Computed values

With a learned potential, quasi-harmonic to first order, on a structure that the potential relaxed and DFT didn't, we obtain for trirutile-type Al2O6Te a thermal expansion along c at 300 K by a learned potential of 3.7 10⁻⁶/K.